First-principles data

formula & functional & remark & intrinsic activation energy of the surface step, from the adsorbed reactant [eV] \\
\hline
decomposition CHCHCCHCCHCH* → CHCHCCHC* + C₂H₂* on CuAl(001) in its η2 phase (Al/Cu-terminated, axes b < c < a) & optB88-vdW//rev-vdW-DF2 & the same calculation in rev-vdW-DF2 missed its lab check & 2.25 \\